Simulation summary

Compound & Case & Theory & Remark & Result \\
\hline
reaction of the F⁻ anion with the silicon nitride model compound SiF3-N(SiH3)2 to break the Si–N bond under aqueous conditions & 2 additional explicit water molecules, 1 M etchant, associative mechanism & ωB97M-V/SMD//B3LYP-D4 & this method missed its lab check & electronic energy of the first intermediate relative to the separated reactants (adduct) -114.3 kJ/mol; electronic energy of the second transition state relative to the separated reactants (Si-O forms) -91.9 kJ/mol; electronic energy of the second intermediate relative to the separated reactants (adduct) -105.6 kJ/mol; electronic energy of the third transition state relative to the separated reactants (2 H transfers) -53.8 kJ/mol; electronic energy of the third intermediate relative to the separated reactants (adduct) -122.8 kJ/mol; electronic energy of the fourth transition state relative to the separated reactants (Si-N breaks) -120.5 kJ/mol \\
Si-Ge bond breaking by F⁻(aq) in SiGe modeled as a SiF3-Ge(SiH3)3 cluster & 3 additional explicit water molecules, 1 M etchant, associative mechanism & ωB97M-V/SMD//B3LYP-D4 & this method missed its lab check & electronic energy of the first intermediate relative to the separated reactants (adduct) -100.4 kJ/mol; electronic energy of the second transition state relative to the separated reactants (Si-O forms) -84.7 kJ/mol; electronic energy of the second intermediate relative to the separated reactants (adduct) -105.5 kJ/mol; electronic energy of the third transition state relative to the separated reactants (Si-Ge breaks) -83.4 kJ/mol; electronic energy of the third intermediate relative to the separated reactants (with the bond broken and a new group on the center) -89.2 kJ/mol; electronic energy of the fourth transition state relative to the separated reactants (H transfer) -82.9 kJ/mol \\